First-principles data

PET-MAD (a learned potential, unrelaxed) run on substitutional S on Si site 3 (1 Hf and 4 Si neighbors) in layer 1 of the a-Hf0.50Si0.50/Si interface (sample 4) finished: dopant segregation energy referenced to the bulk = -0.85 eV
PET-MAD (a learned potential) run on Pd jump in a-SiO2 (model C, path O–Si⁴⁺–O, site 60, θ(Si–O–Si) = 131°, 129°) finished: formation energy with the atom's chemical potential taken in crystalline Si = 1.90 eV, activation energy for migration = 2.56 eV
ωB97M-V (PySCF) run on the insertion of CF2 into H3Si-Cl finished: BE of the complex = 6.12 kJ mol⁻¹, activation barrier for insertion = 49.26 kJ mol⁻¹, product energy relative to separated reactants = -85.17 kJ mol⁻¹
PET-MAD (a learned potential) run on Si hopping along Si⁰-C(for Si¹⁺)-O at a Si(110)/SiO2 interface, model D (entry 50: Si-Si 2.33 Å, Si-O-Si 149°) finished: formation energy with the atom's chemical potential taken in crystalline Si = 3.48 eV, reaction energy of the hop = -5.45 eV
DFT (r2SCAN) run on a (10-14) grain boundary in Ru with S for its tight atom finished: segregation energy per defect = -2.18 eV, γGB = 0.576 J/m², GB expansion eGB = 0.512 Å, specific grain boundary resistance = 0.7053 fΩ m²
r2SCAN (our DFT code, unrelaxed, spin orbit: False) run on In for Ge in plane 2 (site 3, with 2 Ge and 2 Si as neighbours) at a contact of amorphous Ti0.50(Si,Ge)0.50 on Si0.5Ge0.5, sample 9 finished: dopant segregation energy referenced to the bulk = -0.958 eV, electron barrier height shift = 0.385 eV
r2SCAN (VASP, on a learned potential's structure) run on F jump across site 22 along the 141° Si3+–O–Si4+ linkage in model A of the (111) Si/SiO2 interface with -2.4% applied strain and a net charge of -1 finished: formation energy referenced to the atom in crystalline Si and the host in the same charge state = -3.04 eV, reaction energy of the hop = 1.71 eV
HSE06 (our DFT code, unrelaxed) run on silicon contacted by amorphous Ti0.50Si0.50 (sample 23) with B in place of Si at site 1 of plane 5 (4 neighboring Si atoms) finished: dopant segregation energy referenced to the bulk = -0.433 eV, electron barrier height shift = 1.15 eV
r2SCAN (our DFT code, on a learned potential's structure, coarse mesh) run on Cu Σ11(113) grain boundary with O at interstitial sites 1 and 2 (2-fold supercell) finished: segregation energy per defect = -0.821 eV, γGB = -0.892 J/m²
PET-MAD (a learned potential) run on O–Si(IV)–O jump of hydrogen in model E of the interface between Si(111) and SiO2 (around site 1, Si–O–Si angles of 121° and 128°) at a strain of -1.5% finished: formation energy with the atom's chemical potential taken in crystalline Si = 0.0768 eV, activation energy for migration = 0.968 eV
LDA (SIESTA, on a learned potential's structure, single-ζ) run on Σ3 twist (110) grain boundary in Cu, second form, with its tight atom taken out finished: specific grain boundary resistance = 0.2366 fΩ m²
PET-MAD (a learned potential) run on As migration along Si³⁺–O–Si³⁺ at the Si(111)/SiO2 interface under +6.0% strain (model A, across site 36, Si–O–Si angle 152°) finished: reaction energy of the hop = -0.0687 eV, activation energy for migration = 0.776 eV